First-principles data

## CeNiP (space group P63/mmc)
PBEsol results
log₁₀(TK/K): 3.5
P(4f⁰) for Ce (Kondo model): 38 %
mean 4f hybridization function Δ(E) between EF − 3 eV and EF: 145 meV